DFT results

crystal	symmetry	case	functional	cell parameter a [angstrom]	unit-cell parameter c [angstrom]	average nearest-neighbor distance at the 3-coordinate dopant site [angstrom]	atomic volume change ΔΩ/Ω0 [%]
Ag2 Nb4 O11	R3c	Cl_{O} (site 5 of 5), 1 in 22	r2SCAN	6.392	36.54	2.601	4.029